Calculated properties

Crystal	Space group	Case	Method	Remark	Ionization potential [eV]
KAgSe(100)	P4/nmm, no. 129	outermost layer half a plane of KAgSe, subsurface KAgSe, from the bulk band edges	r²SCAN+rVV10	-	4.11
Sr3Nb2O8(01-15)	R-3m, no. 166	outermost layer O, subsurface 2 O, from the bulk band edges	r2SCAN meta-GGA	-	6.69
Sr2SmSbO6(10-1)	P21/c, no. 14	outermost layer O, subsurface O and O, from the bulk band edges	r2SCAN meta-GGA	4f levels left out	6.08
ZnAl4O7(201)	C2/c, no. 15	outermost layer Al, subsurface O, Al and 2 O, from the bulk band edges	HSE06 hybrid DFT	-	8.40